Calculated properties

Calculations on Cu at the coincidence interface of Ru(0001) with β-Si3N4(0001) (one solute atom per 1.58 nm², matched at 25:3 surface cells, rotated by 30°, Si3N4 strained by 2.6% and 2.6%) with r2SCAN (remark: not checked against measurements; an idealized interface, with no sites tried inside the Si3N4) yield a segregation energy at the most stable site, relative to a substitutional site in bulk Ru (negative = favorable segregation) of -0.96 eV.